Calculated properties

| Crystal | Symmetry | Theory | μ0M [T] |
|---|---|---|---|
| Tl3NpSe4 | C2/c | r²SCAN+rVV10 | 0.15 |